Sc₆Te₃SeS₂(010) surface (space group #12), 17.4 Å film by HSE12s => density of electronic states g(E) within roughly 0.2 eV on either side of the Fermi level 0.481 states/eV per atom
InRh₂Fe(110) surface (space group #225), 4.4 Å film by DFT (PBEsol) => density of electronic states g(E) within roughly 0.2 eV on either side of the Fermi level 0.686 states/eV per atom, electron spin polarization in an energy window around EF -17.87 %, highest spin magnetic moment among all atomic sites 3.161 Bohr magnetons
Pt8Te (space group I4/mmm), (001) surface, 5.9 Å film by r2SCAN+SOC => density of electronic states g(E) within roughly 0.2 eV on either side of the Fermi level 1.149 states/eV per atom
AlZnLa(001) surface (space group #12), 10.9 Å film by DFT (LDA) => density of electronic states g(E) within roughly 0.2 eV on either side of the Fermi level 0.661 states/eV per atom
Sn₄AuCo₂ (space group #166) by SCAN+rVV10 => density of electronic states g(E) within roughly 0.2 eV on either side of the Fermi level 0.482 states/eV per atom
ScV2 (space group I4/mmm), (101) surface, 9.0 Å film by rev-vdW-DF2 => density of electronic states g(E) within roughly 0.2 eV on either side of the Fermi level 1.160 states/eV per atom
ZnCaBa₄(110) surface (space group #123), 8.7 Å film by DFT (r2SCAN) => density of electronic states g(E) within roughly 0.2 eV on either side of the Fermi level 1.354 states/eV per atom
CoZr₂Si(010) surface (space group #26), 5.3 Å film by DFT (r2SCAN) => density of electronic states g(E) within roughly 0.2 eV on either side of the Fermi level 0.853 states/eV per atom
ZrCaP(100) surface (space group #129), 10.3 Å film by DFT (PBEsol) => density of electronic states g(E) within roughly 0.2 eV on either side of the Fermi level 0.650 states/eV per atom
SnTi₂, slab model of the (101̄0) surface, about 8 Å thick, with Si for the outermost Sn by WC => density of electronic states g(E) within roughly 0.2 eV on either side of the Fermi level 1.300 states/eV per atom, electron spin polarization in an energy window around EF 0.27 %, highest spin magnetic moment among all atomic sites 0.397 Bohr magnetons
AlAg(001) surface (space group #11), 13.3 Å film by hybrid DFT (HSE06) (remark: doubtful) => density of electronic states g(E) within roughly 0.2 eV on either side of the Fermi level 0.218 states/eV per atom
Fe₂O₃(0001) surface (space group #167), 6.6 Å film by DFT (PBEsol) => density of electronic states g(E) within roughly 0.2 eV on either side of the Fermi level 0.805 states/eV per atom, highest spin magnetic moment among all atomic sites 3.356 Bohr magnetons
V₅Sb₄(110) surface (space group #87), 13.8 Å film by optPBE-vdW => density of electronic states g(E) within roughly 0.2 eV on either side of the Fermi level 0.756 states/eV per atom
V4Cr (space group R-3m) by HSEsol => density of electronic states g(E) within roughly 0.2 eV on either side of the Fermi level 1.003 states/eV per atom
AlAu₈Pd₂(100) surface (space group #12), 13.8 Å film by hybrid DFT (HSE06) => density of electronic states g(E) within roughly 0.2 eV on either side of the Fermi level 0.257 states/eV per atom
SnPdZr(010) surface (space group #62), 6.8 Å film by vdW-DF3-opt2 => density of electronic states g(E) within roughly 0.2 eV on either side of the Fermi level 0.960 states/eV per atom